Calculations on tetragonal (P42/nmc) Hf₀.₅Zr₀.₅O₂ co-doped with 6.25 at.% Ba and 12.5 at.% Nb (cation basis) (zero stress, one Hf₁₃Zr₁₃Nb₄Ba₂O₆₄ special quasirandom structure (SQS)) with r2SCAN+rVV10 (remark: the tetragonal cell is distorted, and is tetragonal only on average; the cell is held, and may deform if free) yield an average transverse effective charge Z*_T of Nb of 6.10 e, an average transverse effective charge Z*_T of Hf of 5.32 e, an average transverse effective charge Z*_T of Zr of 5.38 e, an average transverse effective charge Z*_T of Ba of 2.92 e and an average transverse effective charge Z*_T of O of -2.65 e.